Calculated properties

* Hf2ZrSnO8 (space group P1), +0.8% uniaxial strain along [001]: r²SCAN calculated lowest direct bandgap 4.275 eV
* O7P2Si (space group P6_3/m): HSE06@PBE calculated lowest direct bandgap 7.883 eV
* HfO4Ti (space group I4_1/a): rSCAN calculated lowest direct bandgap 3.767 eV
* Hf2SnSiO8 (space group I-4m2), +3% biaxial strain in the (001) plane: PBE0 calculated lowest direct bandgap 6.085 eV